AlRh (space group Pm-3m), carbon atoms inserted at random interstitial positions, 6.1 per 100 lattice sites / PBEsol (remark: a cell changed shape, which a film might not allow) / D_calc 7.92 g cm⁻³ / volume dilatation referred to a perfect lattice of as many sites (uncertain by no less than 0.5 percentage points) 5.1 %
solid C3H6F5NOSi (SMILES C[N+]1(C)O[Si-]1(F)(F)C(F)(F)F), molecular crystal, space group Pnma, 4 formula units per primitive cell / rev-vdW-DF2 / mass per unit volume 1.675 g cm⁻³ / shortest lattice parameter 8.730 Å / median of the three unit-cell edge lengths 8.808 Å / longest cell axis length 10.064 Å / lowest non-acoustic phonon frequency at the Gamma point 14 cm^-1
tetragonal (P42/nmc) phase of Hf0.5Zr0.5O2 doped with Be on 3.12% of cation sites, with 1.56% of the O sites vacant for charge compensation, clamped to the polar phase's (111) plane at -2% biaxial strain, in its own lowest orientation, one quasi-random Zr16Hf15BeO63 cell / r2SCAN+rVV10 (remark: the tetragonal cell is distorted, and is tetragonal only on average) / density (ρ) 8.019 g cm⁻³ / effective polar-mode frequency 248 cm^-1
polar orthorhombic Hf0.5Zr0.5O2 (space group Pca2_1) with 6.25% of the cations replaced by Y and 6.25% by Ta, (001) film at -2% biaxial strain, one quasi-random Hf14Zr14Y2Ta2O64 cell / r2SCAN+rVV10 / density (ρ) 8.455 g cm⁻³ / effective polar-mode frequency 323 cm^-1
monoclinic (P21/c) Hf0.5Zr0.5O2 with Sc on 6.25% of the cation sites and compensating vacancies on 1.56% of the O sites, clamped to the polar phase's (111) plane at +1% biaxial strain, in its own lowest orientation, one quasi-random Hf15Zr15Sc2O63 cell / r2SCAN+rVV10 / density (ρ) 8.063 g cm⁻³ / effective polar-mode frequency 343 cm^-1
wurtzite GaN with 25% Zn and 25% Hf on the cation sublattice, stress-free, one quasi-random Ga24Zn12Hf12N48 cell / r2SCAN+rVV10 / density (ρ) 7.411 g cm⁻³ / effective polar-mode frequency perpendicular to the c-axis 507 cm^-1 / effective polar phonon frequency along the c axis 394 cm^-1
solid Cd(Me)2, molecular crystal, space group P21/c, 4 formula units per primitive cell / rev-vdW-DF2 / mass per unit volume 2.452 g cm⁻³ / lattice parameter along the unique axis 7.695 Å / lowest non-acoustic phonon frequency at the Gamma point 23 cm^-1
TaN (space group Fm-3m), silicon atoms randomly occupying tantalum lattice sites, 5.8 per 100 lattice sites, or 12% of the Ta sites / PBEsol (remark: the perfect host distorts too; many defects may have changed form on relaxing) / D_calc 14.2 g cm⁻³ / volume dilatation referred to a perfect lattice of as many sites (uncertain by no less than 0.5 percentage points) -1.3 %
calcium-doped wurtzite ZnO (41.7% of cation sites), stress-free, one quasi-random Zn28Ca20O48 cell / r2SCAN+rVV10 / density (ρ) 4.345 g cm⁻³ / effective polar-mode frequency perpendicular to the c-axis 379 cm^-1 / effective polar phonon frequency along the c axis 278 cm^-1
polar orthorhombic (Pca21) Hf0.5Zr0.5O2 with Ti on 3.12% of the cation sites, stress-free, one quasi-random Zr16Hf15TiO64 cell / r2SCAN+rVV10 / density (ρ) 8.102 g cm⁻³ / effective polar-mode frequency 304 cm^-1
solid Zr(C5H15N2Si)3Cl (C5H15N2Si has SMILES CN(C)[N-][Si](C)(C)C), molecular crystal, space group P21/c, 4 formula units per primitive cell / rev-vdW-DF2 / mass per unit volume 1.226 g cm⁻³ / lattice parameter along the unique axis 10.171 Å
bulk solid ZnCl2, framework structure, space group Pna21, 4 formula units per primitive cell / rev-vdW-DF2 / mass per unit volume 3.058 g cm⁻³ / shortest lattice parameter 6.117 Å / median of the three unit-cell edge lengths 6.420 Å / longest cell axis length 7.537 Å / lowest non-acoustic phonon frequency at the Gamma point 46 cm^-1
lanthanum-doped ZrO2 in the polar Pca2_1 phase, La on 6.25% of cation sites with compensating V_O on 1.56% of O sites, (111) film at +2% biaxial strain, one quasi-random Zr30La2O63 cell / r2SCAN+rVV10 / density (ρ) 5.911 g cm⁻³ / effective polar-mode frequency 262 cm^-1
tetragonal (P42/nmc) HfO2 with Mg on 3.12% of the cation sites and compensating vacancies on 1.56% of the O sites, clamped to the polar phase's (111) plane at -1% biaxial strain, in its own lowest orientation, one quasi-random Hf31MgO63 cell / r2SCAN+rVV10 (remark: the tetragonal cell is distorted, and is tetragonal only on average) / density (ρ) 10.351 g cm⁻³ / effective polar-mode frequency 235 cm^-1
wurtzite ZnO with Ca on 8.33% of the cation sites, (0001) film at -3% biaxial strain, one quasi-random Zn44Ca4O48 cell / r2SCAN+rVV10 / density (ρ) 5.605 g cm⁻³ / effective polar-mode frequency perpendicular to the c-axis 413 cm^-1 / effective polar phonon frequency along the c axis 415 cm^-1
tetragonal (P42/nmc) phase of ZrO2 doped with La on 6.25% of cation sites, with 1.56% of the O sites vacant for charge compensation, stress-free, one quasi-random Zr30La2O63 cell / r2SCAN+rVV10 / density (ρ) 6.098 g cm⁻³ / effective polar-mode frequency 187 cm^-1
Rh (space group Fm-3m), boron atoms inserted at random interstitial positions, 5.8 per 100 lattice sites / PBEsol / D_calc 12.3 g cm⁻³ / volume dilatation referred to a perfect lattice of as many sites (uncertain by no less than 0.5 percentage points) 3.7 %
wurtzite AlN with 16.7% Ca and 16.7% Hf on the cation sublattice, (0001) film at -2% biaxial strain, one quasi-random Al32Ca8Hf8N48 cell / r2SCAN+rVV10 / density (ρ) 4.790 g cm⁻³ / effective polar-mode frequency perpendicular to the c-axis 577 cm^-1 / effective polar phonon frequency along the c axis 503 cm^-1
Ni2Si (space group Pnma), randomly placed Ni atoms on Si sites, 12.0 per 100 lattice sites, or 36% of the Si sites / PBEsol (remark: a cell changed shape, which a film might not allow) / D_calc 8.31 g cm⁻³ / volume dilatation referred to a perfect lattice of as many sites (uncertain by no less than 0.5 percentage points) -1.5 %
wurtzite GaN with 16.7% Mg and 16.7% Hf on the cation sublattice, (0001) film at +2% biaxial strain, one quasi-random Ga32Mg8Hf8N48 cell / r2SCAN+rVV10 / density (ρ) 6.328 g cm⁻³ / effective polar-mode frequency perpendicular to the c-axis 507 cm^-1 / effective polar phonon frequency along the c axis 435 cm^-1
wurtzite AlN with Hf on 8.33% of the cation sites and C on 8.33% of the anion sites, stress-free, one quasi-random Al44Hf4C4N44 cell / r2SCAN+rVV10 / density (ρ) 4.116 g cm⁻³ / effective polar-mode frequency perpendicular to the c-axis 657 cm^-1 / effective polar phonon frequency along the c axis 494 cm^-1
AlPd (space group P213), randomly distributed Al vacancies, 6.2 per 100 lattice sites, or 12% of the Al sites / PBEsol / D_calc 7.78 g cm⁻³ / volume dilatation referred to a perfect lattice of as many sites (uncertain by no less than 0.5 percentage points) -2.5 %
polar orthorhombic (Pca21) ZrO2 with Y on 6.25% of the cation sites and compensating vacancies on 1.56% of the O sites, (001) film at +2% biaxial strain, one quasi-random Zr30Y2O63 cell / r2SCAN+rVV10 / density (ρ) 5.779 g cm⁻³ / effective polar-mode frequency 279 cm^-1
tetragonal (P42/nmc) ZrO2 with Y on 12.5% of the cation sites and compensating vacancies on 3.12% of the O sites, with the dopants filling adjacent cation planes in turn, normal to the polar phase's c axis, stress-free, Zr28Y4O62 cell / r2SCAN+rVV10 (remark: the tetragonal cell is distorted, and is tetragonal only on average; the atoms moved further after the cell was relaxed, which leaves some stress) / density (ρ) 5.960 g cm⁻³
w-Al0.83Sc0.17N with 6.25% O on the anion sublattice and 2.08% compensating vacancies on the cation sublattice, stress-free, one quasi-random Al39Sc8N45O3 cell / r2SCAN+rVV10 / density (ρ) 3.314 g cm⁻³ / effective polar-mode frequency perpendicular to the c-axis 640 cm^-1 / effective polar phonon frequency along the c axis 500 cm^-1
RuSi (space group Pm-3m), atomic site-swapping disorder, long-range order parameter 0.51, where 1 is ordered and 0 random / PBEsol (remark: the lattice partly rebuilt itself on relaxing; a cell changed shape, which a film might not allow) / D_calc 8.07 g cm⁻³ / volume dilatation referred to a perfect lattice of as many sites (uncertain by no less than 0.5 percentage points) 7.4 %
a-TiO2 / r2SCAN+rVV10 (remark: a learned potential made the glass) / mass per unit volume 3.83 g cm⁻³
solid W(C6H9)(C5H5)(CO)2 (C6H9 has SMILES C1=CCCC[CH-]1), molecular crystal, space group P21/c, 4 formula units per primitive cell, hypothetical packing copied from the Cr analogue / rev-vdW-DF2 / mass per unit volume 2.260 g cm⁻³ / lattice parameter along the unique axis 7.486 Å
O-deficient, Sm-doped monoclinic Hf0.5Zr0.5O2 (P21/c), 6.25% of cation sites holding Sm and 1.56% of O sites empty for charge neutrality, stress-free, one quasi-random Hf15Zr15Sm2O63 cell / r2SCAN+rVV10 / density (ρ) 7.863 g cm⁻³ / effective polar-mode frequency 341 cm^-1
amorphous W2N / r²SCAN (remark: not checked against measurements; a learned potential made the glass) / density 16.05 g/cm³ / rough bulk modulus 280 GPa
solid C2H8OSi (SMILES COC[SiH3]), molecular crystal, space group Pna21, 8 formula units per primitive cell / rev-vdW-DF2 / mass per unit volume 1.081 g cm⁻³ / shortest lattice parameter 4.444 Å / median of the three unit-cell edge lengths 7.214 Å / longest cell axis length 29.209 Å
O-deficient, Er-doped monoclinic HfO2 (P21/c), 6.25% of cation sites holding Er and 1.56% of O sites empty for charge neutrality, clamped to the polar phase's (111) plane at +2% biaxial strain, in its own lowest orientation, one quasi-random Hf30Er2O63 cell / r2SCAN+rVV10 / density (ρ) 10.363 g cm⁻³ / effective polar-mode frequency 338 cm^-1